Calculated properties

1. amorphous indium zinc oxide with an atomic In:Zn ratio of 2:1, In atom (bonded to 6 O; 3.79 Å from the defect) at an O vacancy holding one H (charge +1; as H on metal; the missing O was bonded to 4 In; nearest metals In at 1.9 Å, In at 2.1 Å, In at 2.4 Å, In at 2.6 Å and In at 3.3 Å): HSE06 on r2SCAN geometries (remark: such values missed their lab check, which had only other elements; a learned potential made the glass) nuclear quadrupole interaction constant C_Q(¹¹⁵In) 215 MHz